monoclinic ZrO2 (space group P21/c), C on O's site next to Ta on Zr's site, charge 0, spin 1/2, on the O site with 4 Zr at a mean 2.21 Å, about C1 symmetry, nucleus: Zr with 6 O at 2.04 to 2.31 Å and 1 C at 2.25 Å, 2.25 Å from the atom with the most spin by PBEsol on HSE06 geometries (remark: hardly checked against measurements for such a metal; this charge is never the stable one; the isotropic part is numerically unsure by about 3 MHz; the isotropic part lacks core polarization) => ⁹¹Zr isotropic hyperfine coupling constant -24.4 MHz